Calculations on Cd2Ge2As3P in C2 with r²SCAN+rVV10 yield a largest principal value of the r2SCAN BTE lattice thermal conductivity tensor at 300 K of 7.33 W/m·K.

With r2SCAN, we obtain for Ba<sub>6</sub>LaY(BO<sub>3</sub>)<sub>6</sub> in R-3 (temperature: 300) a largest principal value of the r2SCAN BTE lattice thermal conductivity tensor at 300 K of 1.42 W/m·K, an isotropic average of the lattice thermal conductivity tensor at 300 K without isotopic disorder (phonon Boltzmann equation, r2SCAN meta-GGA) of 1.32 W/m·K, a r2SCAN BTE 4ph share of heat-carrying phonon scattering at T = 300 K of 12.2 %, a Λ<sub>50</sub> at 300 K (phonon BTE, r2SCAN) of 17.3 nm, a BTE-calculated LTC along the a axis at 300 K using r2SCAN of 1.27 W/m·K and a lattice thermal conductivity along the b axis at 300 K (BTE, r2SCAN) of 1.27 W/m·K.

With r2SCAN, we obtain for ordered Mg<sub>0.5</sub>Zn<sub>0.5</sub>Br<sub>2</sub> in P2<sub>1</sub>/c a largest principal value of the r2SCAN BTE lattice thermal conductivity tensor at 300 K of 0.80 W/m·K.

With r2SCAN, we obtain for MnGeO<sub>4</sub> in Cmmm (temperature: 300) (remark: without scattering by spins) a largest principal value of the r2SCAN BTE lattice thermal conductivity tensor at 300 K of 65.12 W/m·K, an isotropic average of the lattice thermal conductivity tensor at 300 K without isotopic disorder (phonon Boltzmann equation, r2SCAN meta-GGA) of 47.26 W/m·K, a BTE-calculated LTC along the a axis at 300 K using r2SCAN of 32.30 W/m·K, a lattice thermal conductivity along the b axis at 300 K (BTE, r2SCAN) of 39.73 W/m·K and a c-axis lattice thermal conductivity at 300 K from the Boltzmann transport equation with r2SCAN of 65.12 W/m·K.